Calculated properties

According to optB88-vdW, Pd6MnNiS8 (P2/m) (under uniaxial strain of +1% in the [100] direction) has a magnetic moment per atom of 0.2 μ_B/atom. At the r²SCAN level, CaRhCoP2 (I-4m2) (+1.5% biaxial strain in (100), no Poisson relaxation) shows a magnetic moment per atom of 0.2 μ_B/atom. According to r²SCAN, Pb2RuTaO6 (P4/mmm) has a magnetic moment per atom of 0.1 μ_B/atom. At the GAM level, CrP2Se6 (R3) (+3% biaxial strain in the (0001) plane) shows a magnetic moment per atom of 0.2 μ_B/atom. At the r²SCAN level, UNi2P2 (I4/mmm) (under uniaxial strain of +2.25% in the [110] direction) shows a magnetic moment per atom of 0.5 μ_B/atom. At the r2SCAN+rVV10 level, MnCl2 (Cmc2_1) shows a magnetic moment per atom of 0.0 μ_B/atom. According to r2SCAN-L, Fe7Co3PdNi3 (P4mm) has a magnetic moment per atom of 1.9 μ_B/atom. According to LDA, Zr2VMnGe2 (P-4m2) has a magnetic moment per atom of 0.2 μ_B/atom. According to LDA, CaCoOS (Cmc2_1) has a magnetic moment per atom of 0.0 μ_B/atom. At the r²SCAN level, MgMnIrPt (F-43m) (remark: not the ground state) shows a magnetic moment per atom of 1.1 μ_B/atom. According to TM, CsUAuSe3 (Cmcm) has a magnetic moment per atom of 0.3 μ_B/atom. According to GGA-PBEsol, Mo2InGaO8 (Imm2) (at 7.5 GPa) has a magnetic moment per atom of 0.1 μ_B/atom.